First-principles data

2H-tungsten diselenide (P6₃/mmc), Pd_W center
functional: HSE
distance between Pd and its nearest neighbor Se in the -2 charge state: 2.41 Å
Pd dopant offset from the lattice site at q = -2: 0.65 Å